Calculated properties

monoclinic HfO2 (space group P21/c), Mg on Hf's site next to Sc on Hf's site, charge 0, spin 1/2, about C1 symmetry by HSE06 → spin population summed over all Hf atoms -0.01 electrons, spin population summed over all Mg atoms 0.00 electrons, spin population summed over all O atoms 1.01 electrons, spin population summed over all Sc atoms 0.00 electrons